First-principles data

formula; space group; case; theory; remark; result
Al2NP (010) surface; Cm, monoclinic; thickness t = 8.7 Å; DFT (LDA); -; calculated smallest direct gap 1.264 eV
ScPtNiGa (10-10) surface; P6_3mc, hexagonal; thickness t = 14.4 Å; DFT (PBEsol); -; density of electronic states g(E) within roughly 0.2 eV on either side of the Fermi level 0.608 states/eV per atom
ordered Cd0.75Hg0.25S; P-4m2, tetragonal; Sb dopant on a S site (Sb_S) (next to 4 Cd), sublattice concentration 1/16; DFT (r2SCAN); doubtful; "total spin moment per cell 0.333 μB; maximum local spin moment 0.108 μB"
Na2PtS2 (010) surface; Immm, orthorhombic; thickness t = 6.6 Å; rev-vdW-DF2; -; electron affinity 3.4 eV
ZrAuCu; P-6m2; Zn substituting for Cu, 1 in 12; DFT (r2SCAN); -; substitution energy E_sub -0.4 eV
MnFe7B8; Cm, monoclinic; -; DFT (r2SCAN); doubtful: it includes the strain energy of another functional's geometry; MnB–FeB mixing energy (Pnma endmembers as reference) -3.380 meV atom⁻¹
SrMg2PtIn; I4mm; -; hybrid DFT (HSE06); doubtful: it includes the strain energy of another functional's geometry; ΔHf -0.6 eV/atom
PdAu12In6 (0001) surface; R-3, rhombohedral; thickness t = 8.0 Å; DFT (PBEsol); -; E_vac − EF 4.6 eV